1. CuPt7 (space group #225), In on the Cu site, 1 in 4: BEEF-vdW D(E) averaged from about 0.4 eV below to about 0.4 eV above EF 1.186 states/eV per atom